First-principles data

Within PBE, hexagonal HfRuP is found to have an E_form of -1.1 eV atom⁻¹.
Within r2SCAN, Th2Fe17 (R-3m) is found to have an E_form of 0.0 eV atom⁻¹.
Within r²SCAN+U, KMnOF3 (Pmmm) is found to have an E_form of -2.5 eV atom⁻¹.
Within r²SCAN+U, Sr2Fe2O5 (P4/mmm) is found to have an E_form of -2.4 eV atom⁻¹. Experimentally, Sr2Fe2O5 (Ima2) has a formation enthalpy of -509.6 kcal/mol (298 K).